With r2SCAN + Boltzmann transport, we obtain for the calcium cobalt silicide CaCo2Si2 (#139) (remark: this method missed its lab check) a phonon-limited electrical resistivity along a at 373 K of 18.4 micro-ohm cm, a phonon-limited electrical resistivity along c at 373 K of 11.0 micro-ohm cm and a direction-averaged phonon-limited resistivity at 373 K of 15.0 micro-ohm cm. Calculations on an O atom (bonded to 4 In; 3.05 Å from the defect) at an O vacancy holding two H (charge +2; as one H on metal and a hydroxyl; the missing O was bonded to 4 In and 1 Zn; nearest metals Zn at 2.0 Å, In at 2.3 Å, In at 2.6 Å, In at 2.7 Å and In at 2.8 Å) in amorphous In-Zn-O with In:Zn = 5:1 with r2SCAN meta-GGA (remark: such values missed their lab check; a learned potential made the glass) yield a ¹⁷O quadrupolar coupling constant C_Q of -1.36 MHz and an electric field gradient asymmetry parameter of 0.82. Calculations on decohesion at a (0001) layer of rhenium atoms substituting for cobalt in cobalt (#194) (rhenium sheet concentration 4.78/nm², equivalent to 1 in every 4 primitive planar cells, neutral supercell, split at an interlayer distance of 1.98 Å) with DFT (PBEsol) (remark: this method missed its lab check) yield a change in relaxed ideal work of fracture per Re atom (energy at the new surface minus that in the bulk, negative if embrittling) of 0.33 eV and a relative change in relaxed work of separation with respect to the pure crystal of 5.0 %. With r2SCAN meta-GGA, we obtain for He_i at the (111) ESF in copper (#225) (remark: not checked against measurements) a segregation energy at the lowest-energy site in the fault (negative = bound) of -0.055 eV. With r2SCAN+rVV10//rev-vdW-DF2, we obtain for the reaction CCHCHC(C)C* → CCHCHCC* + C* on Ru(0001) (remark: the same calculation in rev-vdW-DF2 missed its lab check) an energy barrier for the surface reaction from the adsorbed initial state of 0.95 eV. With DD-RSH-CAM, we obtain for a substitutional silver impurity at the scandium site in ordered Sc0.125Al0.875N (#8) (atomically ordered alloy) a dNN(Ag–N) at q = -1 of 2.15 Å, a silver displacement from the lattice site in the -1 charge state of 0.12 Å, a dNN(Ag–N) at q = -2 of 2.21 Å and a silver displacement from the lattice site in the -2 charge state of 0.17 Å. Calculations on BuNH2 adsorbed on bare θ-TaN(0001), ending in Ta (associative (non-dissociative) adsorption at 1.12 nm⁻²) with r2SCAN+rVV10 (remark: the surface is metastable, as it has a lower form) yield a shortest bond length between an N atom of the adsorbate and an Ta atom of the surface of 2.29 Å, a largest C-N bond length change, adsorbed minus free molecule of 0.027 Å, a largest Δr(C–C) upon adsorption of -0.013 Å and a largest C-H bond length change, adsorbed minus free molecule of 0.012 Å. With r2SCAN ΔSCF, we obtain for a Zn atom (neighbours O at 1.93, 1.99, 2.02 and 2.03 Å; nearest metal Zn at 3.03 Å; 2.16 Å from the defect) at an O vacancy (charge +2; the missing O was bonded to 2 Ga and 2 Zn; nearest metals Ga at 2.1 Å, Zn at 2.2 Å, Zn at 2.3 Å, Ga at 2.3 Å and In at 3.4 Å) in amorphous InGaZnO4 cooled from the melt at 3 K/ps (remark: not checked against measurements; a learned potential made the glass; without the cell's charged background, about 0.2 eV higher per unit of positive charge) an EB(Zn 2p) − ⟨EB(Zn 2p, defect-free film)⟩ of 0.27 eV. With ωB97M-V/SMD//B3LYP-D4, we obtain for Si–N bond cleavage in Si(CH3)(NH2)2-NHSiH3 (a cluster model of SiCN) by HF2⁻ in aqueous solution (3 additional explicit water molecules, 1 M etchant, associative mechanism) (remark: this method missed its lab check; probably overstates the barrier, as another protonated group would leave first; ωB97M-V's Si-N barriers are far below those from measured etch rates) a ΔG‡ component at 25 °C from the electronic energy in vacuum of 84.0 kJ mol⁻¹, a continuum solvation component of the Gibbs free energy barrier at 25 °C of -5.6 kJ mol⁻¹, a ΔZPVE term in ΔG‡ (25 °C) of -3.7 kJ mol⁻¹, a thermal enthalpy component of the free energy barrier at 25 °C of -2.7 kJ mol⁻¹ and an activation entropy term −TΔS‡ at 25 °C of 6.6 kJ mol⁻¹. Calculations on the Ru(OAc)2⁺ + OAc⁻ channel in the electron-impact ion-pair dissociation of gas-phase Ru(OAc)3 with r2SCAN-D4//ωB97X-D3(BJ) (remark: not checked against measurements) yield a thermodynamic energy threshold E_thr at 0 K of 8.02 eV. Calculations on a substitutional arsenic impurity at the aluminum site in α-aluminum oxide (charge -3, spin 1/2, about C1 symmetry, nucleus: As with 2 O at 1.99 to 2.01 Å, part of the defect and with the most spin) with PBEsol on HSE06 geometries (remark: this charge is never the stable one; the isotropic part lacks core polarization; in a test radical the isotropic part was over 25% off the all-electron value) yield an A_iso(⁷⁵As) of -69.5 MHz and a b(⁷⁵As) (anisotropic hf term, A∥ = a + 2b) of 225 MHz. With one-shot HSE06 on r2SCAN+rVV10 orbitals and geometries, we obtain for a free-standing (-111) film of 6 cation layers cut from monoclinic (P21/c) Hf0.5Zr0.5O2 (Hf and Zr in alternate planes, bare, doped with 2 La for Hf and 1 O vacancy per 44 Å² cell, dopants in the outermost cation layer) (remark: not checked against measurements; the k-mesh can miss a band edge) a dopant-side surface ionization potential of 5.98 eV, an E_vac − E_VBM at the far surface of 7.59 eV, an electron affinity of the surface near the dopants of 1.05 eV, an EA (far face) of 2.66 eV and a calculated band gap (counting any surface states) of 4.93 eV. Calculations on W at the Ru(0001)/TiN(111) coincidence interface with N-terminated TiN (one solute atom per 1.01 nm², with TiN strained 0.3% and 0.3% to fit a 16:13 surface-cell match at 13.9° rotation) with r2SCAN meta-GGA (remark: not checked against measurements; an idealized interface, with no sites tried inside the TiN) yield a solute free-surface segregation energy, Ru fracture surface vs bulk Ru substitutional site (negative if favourable) of -0.43 eV. With harmonic transition-state theory on r2SCAN+rVV10//rev-vdW-DF2, we obtain for the elementary step CHCCHCC* → CCCHCC* + H* at the Al/Ni-terminated (110) surface of NiAl (remark: the same calculation in rev-vdW-DF2 missed its lab check on barriers) a log10(k1/s⁻¹), forward step, T = 200 °C of 4.8, a log10(k1/s⁻¹), forward step, T = 300 °C of 6.3, a log10(k1/s⁻¹), forward step, T = 400 °C of 7.3 and a log10 of the reverse rate coefficient in s⁻¹ per surface site at 300 °C, for unit coverages of the reacting species of 5.7. With r2SCAN+rVV10, we obtain for In-substituted wurtzite GaN (25% cation-site substitution) (zero pressure, one Ga36In12N48 SQS, single-domain state) (remark: not checked against measurements) a piezoelectric modulus e33 of 0.95 C/m2, a piezoelectric modulus e31 of -0.50 C/m2, a piezoelectric modulus e15 of -0.35 C/m2 and a piezoelectric stress constant e31,f of a clamped thin film of -0.78 C/m2. With r2SCAN + transition-state theory, we obtain for H interstitial defect in amorphous In2O3 (S1 (180-atom structural model)) (remark: a learned potential made the glass; not checked against measurements) a H/D diffusivity ratio, DH/DD, at 100 °C of 3.0, a H/D diffusivity ratio, DH/DD, at 200 °C of 2.5, a H/D diffusivity ratio, DH/DD, at 300 °C of 2.1 and a H/D diffusivity ratio, DH/DD, at 400 °C of 1.8. With DFT (PBEsol), we obtain for strontium- and zirconium-codoped wurtzite AlN, with 25% and 25% of cation sites occupied, respectively (fully relaxed, single Al24Sr12Zr12N48 SQS) an open-circuit longitudinal sound velocity along the c axis of 5.95 km s⁻¹. With DFT (PBEsol), we obtain for sigma-9 (221)[1-10] symmetric tilt grain boundary in bcc Mo containing F (solute concentration at the boundary of 1 atom/0.89 nm²) (remark: only its sign in r2SCAN was checked against measurements) a Rice-Wang change in work of separation per solute atom, solute at its most stable site on either fracture surface (negative if embrittling) of -3.05 eV. Calculations on initially unpassivated tungsten (110) surface with chlorine adsorbed to an areal density of 4.7 atoms/nm² (periodic surface cell, 0.85 nm² in area) with r2SCAN+rVV10 yield a mean Bader charge per added chlorine atom bonded to 3 W of -0.63 e and a mean Cl-W bond length for added chlorine bonded to 3 W of 2.553 Å. Calculations on the gas-phase dissociative electron attachment e⁻ + Al(OEt) → Al + OEt⁻ with r2SCAN-D4//ωB97X-D3(BJ) (remark: not checked against measurements) yield a thermodynamic energy threshold E_thr at 0 K of 3.28 eV. Calculations on a free-standing 0.68 nm thick (110) film of WSi2 (I4/mmm) (3 atomic layers, with 5.6 Cl atoms/nm² adsorbed in an ordered layer on the top face, 300 K, current along [1-1-1]) with RPBE on rescaled r2SCAN geometries (remark: not checked against measurements) yield a G_ball/W (ΔEF = -0.2 eV) of 3.67 G₀/nm, a G_ball/W (ΔEF = -0.1 eV) of 5.29 G₀/nm, a G_ball/W (ΔEF = +0.1 eV) of 4.57 G₀/nm and a G_ball/W (ΔEF = +0.2 eV) of 3.80 G₀/nm. With r2SCAN meta-GGA, we obtain for an O atom (bonded to 3 Ga; 2.74 Å from the defect) at an O vacancy holding one H (charge -1; as H on metal; the missing O was bonded to 1 In and 2 Ga; nearest metals Ga at 1.9 Å, In at 2.0 Å, Ga at 2.4 Å, Ga at 3.4 Å and Ga at 3.6 Å) in amorphous In-Ga oxide (In:Ga = 1:5) (remark: such values missed their lab check; a learned potential made the glass; metals trap two of the electrons, and in HSE06 such forms are almost never as stable as charge +1) a ¹⁷O quadrupolar coupling constant C_Q of 6.41 MHz and an electric field gradient asymmetry parameter of 0.36. Calculations on the gas-phase ligand exchange Ni(CH2CHCH2)Cp + Al(CH3)2Cl → NiCpCl + Al(CH2CHCH2)(CH3)2 with ωB97M-V//ωB97X-D3(BJ) (remark: not checked against measurements; spin-contaminated) yield an enthalpy of the singlet transition state for step 1 of 2 relative to the separated reactants at 298 K of 12.6 kJ mol⁻¹. Calculations on a dangling bond on an N atom bonded to two Si, near Si3N4/polar-GaN interfaces (5.5 Å into the amorphous Si3N4 from interface 1, the Ga face, (0001), of GaN against Si3N4, total charge 0, reaction: N• + H2 → N-H + H) with r2SCAN meta-GGA (remark: one path at one site in one model; the released atom ends up bonded, not free; not checked against measurements) yield an apparent reaction barrier measured from the isolated neutral dangling bond and gaseous H2 of 1.13 eV, a final-state energy relative to the isolated neutral dangling bond and gas-phase H2 of 0.06 eV and a reaction energy at infinite separation of reactants and products of 0.03 eV.